When monoclinic Cd2 Mg2 Se1 Te3 (Cm, monoclinic) (+0.8% uniaxial strain along [001]) is calculated with LAK, the calculated lowest direct band-gap energy E_dir is 1.924 eV.